F-for-OH exchanged (5.4 nm⁻²) reconstructed amorphous Al$_{2}$O$_{3}$ with OH, recoil ejection of AlF from the surface, 21.57 eV recoil along the outward surface normal applied to AlF as a unit, bridging ligands included, 3 Al-O and 1 F-Al surface bonds, Al 2.24 Å beneath the topmost atom, 1.11 nm² supercell, T = 0 K, single MD trajectory by r²SCAN molecular dynamics (remark: a learned potential made the glass) → off-normal angle of the AlFO trajectory as it gets clear of the surface 52 degrees, translational kinetic energy of AlFO parallel to the surface at the moment of escape 0.76 eV, internal (rotational + vibrational) kinetic energy of the ejected AlFO as it comes clear 2.67 eV, slab KE as the AlFO fragment clears the surface 3.68 eV, largest displacement of any substrate atom when the AlFO fragment breaks free of the surface 0.71 Å